Calculated properties

Q: What does scalar-relativistic CCSD(T) give for an isolated neutral Be–Pb atom pair (lowest electronic state found, relative to the separate atoms) (remark: not checked against measurements)?
A: The E$_{int}$ at R = 0.7 Å is 205.1 eV.

Q: What does scalar-relativistic r2SCAN give for an isolated neutral As–Nb atom pair (lowest electronic state found, relative to the separate atoms) (remark: not checked against measurements)?
A: The E$_{int}$ at R = 0.7 Å is 635.9 eV, the E$_{int}$ at R = 0.8 Å is 386.4 eV, the E$_{int}$ at R = 0.9 Å is 245.8 eV, the E$_{int}$ at R = 1 Å is 159.5 eV, the E$_{int}$ at R = 1.1 Å is 104.0 eV and the E$_{int}$ at R = 1.2 Å is 67.67 eV.

Task: estimate the scalar-relativistic ωB97M-V result for an isolated neutral In–Au atom pair (lowest electronic state found, relative to the separate atoms) (remark: not checked against measurements).
Answer: E$_{int}$ at R = 1.5 Å 36.55 eV, E$_{int}$ at R = 1.6 Å 22.70 eV, E$_{int}$ at R = 1.8 Å 7.624 eV, E$_{int}$ at R = 2 Å 1.154 eV, E$_{int}$ at R = 2.2 Å -1.517 eV and E$_{int}$ at R = 2.4 Å -2.496 eV

Q: What does scalar-relativistic PBE0 give for an isolated neutral Ag–Lu atom pair (lowest electronic state found, relative to the separate atoms) (remark: not checked against measurements)?
A: The E$_{int}$ at R = 0.9 Å is 380.5 eV, the E$_{int}$ at R = 1 Å is 231.6 eV, the E$_{int}$ at R = 1.1 Å is 144.7 eV, the E$_{int}$ at R = 1.2 Å is 92.05 eV, the E$_{int}$ at R = 1.3 Å is 59.19 eV and the E$_{int}$ at R = 1.4 Å is 38.16 eV.

Q: What does scalar-relativistic Hartree-Fock give for an isolated neutral P–Zr atom pair (lowest electronic state found, relative to the separate atoms) (remark: not checked against measurements)?
A: The E$_{int}$ at R = 1.8 Å is 2.555 eV and the E$_{int}$ at R = 2 Å is 0.047 eV.

Task: estimate the scalar-relativistic CCSD(T) result for an isolated neutral As–In atom pair (lowest electronic state found, relative to the separate atoms) (remark: not checked against measurements).
Answer: E$_{int}$ at R = 0.4 Å 4678.4 eV, E$_{int}$ at R = 0.8 Å 482.4 eV, E$_{int}$ at R = 0.9 Å 294.3 eV, E$_{int}$ at R = 1 Å 179.6 eV, E$_{int}$ at R = 1.1 Å 111.3 eV and E$_{int}$ at R = 1.2 Å 70.20 eV

Q: What does scalar-relativistic PBE0 give for an isolated pair of neutral Ni and Kr atoms (lowest electronic state found, relative to the separate atoms) (remark: not checked against measurements)?
A: The E$_{int}$ at R = 0.6 Å is 902.4 eV, the E$_{int}$ at R = 0.7 Å is 528.0 eV, the E$_{int}$ at R = 0.8 Å is 299.1 eV, the E$_{int}$ at R = 0.9 Å is 173.3 eV, the E$_{int}$ at R = 1 Å is 104.4 eV and the E$_{int}$ at R = 1.1 Å is 64.81 eV.

Q: What does scalar-relativistic PBE0 give for an isolated neutral Ne–Al atom pair (lowest electronic state found, relative to the separate atoms) (remark: not checked against measurements)?
A: The E$_{int}$ at R = 1.5 Å is 3.435 eV, the E$_{int}$ at R = 1.6 Å is 2.438 eV, the E$_{int}$ at R = 1.8 Å is 1.314 eV, the E$_{int}$ at R = 2 Å is 0.737 eV, the E$_{int}$ at R = 2.2 Å is 0.411 eV and the E$_{int}$ at R = 2.4 Å is 0.221 eV.